DFT results

Compound & Symmetry & System & Theory & Remark & Result \\
\hline
In5AlAs3Sb3 & Pm & Zn substituting for In (site 4 of 5), 1 in 10 & HSE06 & - & calculated widest DOS gap near the Fermi level E$_{F}$ 0.344 eV; calculated energy of the lowest unoccupied state relative to the highest occupied state 0.000 eV \\
CsRbH2 & P4/mmm & Ba substituting for Cs, 1 in 8 & r2SCAN & - & calculated widest DOS gap near the Fermi level E$_{F}$ 2.805 eV; calculated energy of the lowest unoccupied state relative to the highest occupied state 0.000 eV \\
Yb$_{5}$Ag$_{3}$ & Fmmm, orthorhombic & neutral N interstitial defect (N$_{i}$), Yb-rich case, periodic cell with 32 atoms & LDA & doubtful: it includes the strain energy of another functional's geometry & E$_{f}$ -2.53 eV \\
MoRu$_{2}$Ni & Imm2, orthorhombic & - & HSE06 & - & calculated band gap 0.00 eV \\
WC-type HfS (11-20) surface & P-6m2, hexagonal & 11.7 Å slab & TASK & - & work function Φ 2.94 eV \\
Sn$_{6}$CGe$_{5}$ & P1, triclinic & In-on-Sn substitution (InSn) (site 6 of 6), 1 out of 12 & PBEsol & - & unit-cell edge length a 4.144 Å; lattice parameter b 7.338 Å; lattice constant c 11.11 Å; average bond length at the dopant site (2 nearest neighbors) 2.418 Å; change in cell volume per atom -0.716 % \\
In7GaAs4Sb4 & Pm & Ge substituting for As (site 1 of 4), 1 in 8 & r2SCAN & - & substitution energy E$_{sub}$ 0.96 eV \\
W$_{2}$S$_{3}$Te & - & Ta-on-W substitution (TaW) (next to 5 S and 1 Te) in a sheet, 1 out of 12 & r2SCAN+rVV10 & doubtful & work function Φ 5.89 eV \\
Mg$_{5}$AgSn$_{4}$ & P4/mmm, tetragonal & neutral H interstitial defect (H$_{i}$), 40-atom host supercell, chemical potentials taken from the elemental phases & PBEsol+D3(BJ) & doubtful: it includes the strain energy of another functional's geometry & E$_{f}$ 0.45 eV \\
SrCaPdGa & Amm2, orthorhombic & - & PET-OMat-S (machine-learned potential) & - & arithmetic mean of the Voigt and Reuss shear moduli 15.28 GPa; Young's modulus E in the Hill approximation 39.19 GPa; isotropic Poisson ratio (VRH) 0.283; speed of sound (longitudinal, polycrystalline) 3.358 km s⁻¹; v$_{t}$ (polycrystal) 1.848 km s⁻¹; Debye temperature from elastic constants 201.5 K \\
CoAuCu$_{4}$Sn$_{6}$ (10-10) surface & P-3m1, trigonal & 10.6 Å slab & PBEsol & - & average nearest-neighbour interatomic distance 2.562 Å; distance between the top and bottom atomic planes of the slab 9.451 Å; shortest nearest-neighbor distance 2.458 Å \\
MgInGaO$_{4}$ & Imma, orthorhombic & Si-on-In substitution (SiIn), 1 out of 4 & r2SCAN & - & unit-cell edge length a 5.979 Å; lattice parameter b 6.105 Å; lattice constant c 8.413 Å; average bond length at the dopant site (6 nearest neighbors) 1.839 Å; change in cell volume per atom -3.172 % \\
PtNi$_{2}$ (100) surface & C2/m, monoclinic & 3.9 Å slab & HSE06 & - & calculated band gap 0.00 eV \\
ZrTi$_{2}$Nb$_{6}$ (010) surface & C2/m, monoclinic & 6.9 Å slab & r2SCAN & - & surface energy γ 2.00 J/m² \\
Al$_{3}$AsSb$_{2}$ & P6$_{3}$mc, hexagonal & - & rSCAN & - & hole conductivity effective mass (directional harmonic mean) 0.254 m_e \\
Nb$_{6}$WPt (100) surface & I4/mmm, tetragonal & 9.2 Å slab & r2SCAN & - & work function Φ 4.38 eV \\
SrMg2SnSi & I4mm & - & LDA & - & B$_{0}$ 51 GPa \\
TiCoGe & P31m, trigonal & Ru-on-Ge substitution (RuGe) (next to 3 Co and 6 Ti), 1 out of 9 & r2SCAN & doubtful: the reference from which the result counts may be unsound & change in cell volume per atom 1.128 % \\
Ba$_{2}$Sr$_{3}$Ga$_{5}$Sn & P-6m2, hexagonal & neutral H interstitial defect (H$_{i}$), cell size N$_{atoms}$ = 33 & PBEsol & - & maximum displacement of a host atom from its unrelaxed position 0.113 Å \\
Na$_{2}$H$_{4}$InO$_{4}$Cl & P4/nmm, tetragonal & - & mBEEF & - & volume 13.2 A^3/atom \\
Zr$_{2}$Pd$_{4}$ZnAl & P-3m1, trigonal & neutral Zn vacancy (VZn), cell size N$_{atoms}$ = 72 & HSE06 & - & electronic DOS in a window of about ±0.4 eV centered on the Fermi energy 0.462 states/eV per atom \\
Cu$_{2}$CrSe$_{4}$ & - & Ga-on-Cu substitution (GaCu) in a sheet, 1 out of 8 & PBEsol & - & work function Φ 4.86 eV \\
SrTa$_{4}$O$_{11}$ & P6$_{3}$22, hexagonal & Zr-on-Ta substitution (ZrTa) (site 2 of 2), 1 out of 8 & r2SCAN+D3(BJ)-ATM & - & total magnetization of the cell 1 μ_B; maximum local spin moment 0.412 μ_B \\
Ga6N4PAs & P3m1 & neutral Ga interstitial, 36-atom cell, from the pure elements & r2SCAN & doubtful: the cell, or its vacuum, may be too small for this result & E$_{f}$ 2.76 eV \\